When GeSi3 [P-4m2] is calculated with LDA, the calculated lowest direct bandgap is 0.505 eV. We ran r2SCAN on a two-dimensional structure of InSe and found that its calculated lowest direct bandgap is 2.456 eV.